Calculated properties

Compound  System  Method  Remark  ¹⁷O C_Q [MHz]  η_Q
InGaZnO4 in the amorphous phase  O atom (bonded to 3 Ga and 1 Zn; to 2 Ga and 1 Zn without the defect; 2.57 Å from the defect) at an O vacancy holding one H (charge +1; as H on metal; the missing O was bonded to 1 Ga and 2 Zn; nearest metals Zn at 1.9 Å, Zn at 2.1 Å, Ga at 2.1 Å, Zn at 2.8 Å and In at 3.3 Å)  r²SCAN  such values missed their lab check; a learned potential made the glass; includes a lasting rearrangement of the glass  2.57  0.66